DFT results

compound & symmetry & case & theory & cell volume per atom [Å3/atom] \\
\hline
orthorhombic SnGeSi₂O₈ & Cmm2, #35 & [100] axis strained uniaxially by +1.2% & rigid-ion Morse (force field) & 9.5 \\